Computed values

GW (G0W0 from PBE) run on Cd₄GeSiO₈ (P2/m, No. 10) finished: calculated smallest direct gap = 1.840 eV
DFT (r2SCAN) run on ScIn₂AlGaN₅ (Cm, No. 8) finished: calculated smallest direct gap = 1.735 eV
optB88-vdW run on β-dimagnesium silicate finished: calculated smallest direct gap = 4.950 eV; vs experiment: Mg2SiO4 (forsterite, Pnma): band gap 8.4 eV (single crystal)
HSE06+D3 run on C₁₆H₁₀ZnN₄O₂ (P1̄, No. 2) finished: calculated smallest direct gap = 3.501 eV, hole mass (harmonic mean over directions) = 2.592 m_e